{"compound": "single Ru dopant replacing a host atom 3.7 Å under the Rh(100) surface", "method": "RPBE on rescaled rev-vdW-DF2 geometries", "remark": "the same calculation in rev-vdW-DF2 missed its lab check on pure metals", "substitution energy (Ru taken from solid Ru, Rh returned to solid Rh) [eV]": 0.07}